ScInS2 [R-3m] by DFT (PBEsol) (remark: without LO-TO splitting) -> maximum zone-center phonon frequency (no LO-TO splitting) 316 cm-1
LaPdGa2Si [Imm2] by HSEsol -> V/N 18 Å3/atom